formula  symmetry  case  functional  remark  result
Be3CdS3Se  R3m  -  GGA-PBEsol  -  K0 78 GPa
AgLa  No. 221  -  AM05  -  electronic DOS in a window of about ±0.2 eV centered on the Fermi energy 1.115 states/eV per atom; average Fermi velocity 4.486 10⁵ m/s
InBi2Te  No. 2  -  HISS  -  calculated energy band gap 0.0 eV
Co3NiTe8  No. 148  -  PET-OMat-S (machine-learned potential)  -  mean atomic volume 21 Å³/atom
strontium titanium trioxide (SrTiO3)  No. 148  -1.5% biaxial strain in the (10-10) plane  vdW-DF-cx  -  energy difference ΔE with respect to the unstrained lattice 3.844 meV atom⁻¹; average in-plane normal stress (+ tensile, − compressive) -3.143 GPa
WRu2Si  No. 123  -  PET-MAD-S 1.6 (machine-learned potential)  -  frequency of the lowest Γ-point optical mode (negative values denote imaginary frequencies) 118.3 cm^-1
MgTiCu4  No. 216  -  HSE  -  electronic DOS in a window of about ±0.2 eV centered on the Fermi energy 0.403 states/eV per atom; Voigt–Reuss–Hill shear modulus 47.18 GPa; E_VRH 124.3 GPa; elastic modulus C11 165.0 GPa; elastic modulus C12 87.33 GPa; elastic modulus C44 53.74 GPa
ZrPd2O6  P-31m  +0.5% uniaxial strain along [1-100]  r²SCAN  -  strain averaged over the two transverse directions -0.196 %
BiSbSTeSe  No. 8  -  r²SCAN+rVV10  -  E_f -0.3 eV atom⁻¹
PrAlSe2  No. 6  on the lattice of PrGaSe2  GGA-PBEsol  -  total magnetic moment per atom 0.5 μ_B/atom
MgGeSnS3  No. 156  -  GGA-PBEsol  -  elastic modulus C33 110.8 GPa; elastic modulus C44 50.20 GPa; isotropic Poisson ratio (VRH) 0.266; aggregate compressional wave velocity VP 5.356 km s⁻¹; vt (polycrystal) 3.023 km s⁻¹; Debye temperature derived from elastic moduli 367.2 K
Ba2Au2SnSbGe4  No. 38  -  GGA-PBEsol  -  K0 65 GPa
CaZnAsN  No. 129  -  r²SCAN+SOC  -  calculated energy band gap 0.0 eV
Ga4N2PAs  R3m  -  MS-PBEl  doubtful: it includes the strain energy of another functional's geometry  E_f -0.1 eV atom⁻¹
Zr3S3Se2Te  No. 146  -  rVV10  -  directional harmonic mean hole mass ⟨1/mh*⟩⁻¹ 0.262 mₑ; Voigt–Reuss–Hill shear modulus 20.98 GPa; E_VRH 52.19 GPa; elastic modulus C11 107.2 GPa; elastic modulus C12 24.37 GPa
TaZrN  No. 129  -  optPBE-vdW  -  electronic DOS in a window of about ±0.2 eV centered on the Fermi energy 0.669 states/eV per atom
YZn3Ga4  No. 123  -  HSE  -  E_f -0.3 eV atom⁻¹
Au2GeTe3  No. 36  -  HSE06+D3(BJ)  doubtful: the cells may differ in a second way, such as a distortion that only some of them made, so their differences needn't come from the stated change; without LO-TO splitting  top zone-centre optical mode 245 cm^-1
MgZn2S3  No. 156  on the lattice of MgZn2Se3  HSE  -  calculated direct gap Eg,dir 2.873 eV
Sc2O2Se  No. 164  -  GGA-PBEsol  -  Debye temperature derived from elastic moduli 543.5 K
Sc2ZrZn3  No. 123  -  GGA-PBEsol  -  calculated energy band gap 0.0 eV
BaGa2O4  P21  -  vdW-DF2  -  CBM effective mass 0.37 mₑ
HfSeH2  No. 160  -2.25% biaxial strain in the (0001) plane, other dimensions held  GW (G₀W₀@HSE06)  -  calculated direct gap Eg,dir 1.618 eV
Ga2LuAlS6  No. 146  -  r²SCAN  -  frequency of the lowest Γ-point optical mode (negative values denote imaginary frequencies) 57.25 cm^-1; average high-frequency dielectric constant 7.765; mean long-wavelength refractive index 2.787
MgZn2In2Se6  No. 1  -2% biaxial strain in the (100) plane  r²SCAN  -  frequency of the lowest Γ-point optical mode (negative values denote imaginary frequencies) 45.41 cm^-1
Sn3ZnO4  No. 38  -1% biaxial strain in the (001) plane  rVV10  -  mean atomic volume 18 Å³/atom
Al4N3P  No. 6  -1.5% biaxial strain in the (001) plane  HSE  -  frequency of the lowest Γ-point optical mode (negative values denote imaginary frequencies) 160.7 cm^-1
AlInO2  I4mm  +1% uniaxial strain along [110]  r²SCAN  -  energy difference ΔE with respect to the unstrained lattice 1.292 meV atom⁻¹; σ (uniaxial, tension positive) 2.750 GPa
BaCu3O4  Cmmm  -  N12  -  E_f -1.1 eV atom⁻¹
Hf2TiS6  No. 164  +2% biaxial strain in the (0001) plane  HSE06+D3  -  mean atomic volume 22 Å³/atom
Ti4Pd3PtGe4  P-43m  -  BEEF-vdW  -  aggregate compressional wave velocity VP 4.951 km s⁻¹; vt (polycrystal) 2.426 km s⁻¹; Debye temperature derived from elastic moduli 310.0 K
BaTeSe2  No. 99  -2% biaxial strain in the (001) plane  HSE03  doubtful: the k-mesh, or the interpolation on it, may be too coarse  electronic DOS in a window of about ±0.2 eV centered on the Fermi energy 0.163 states/eV per atom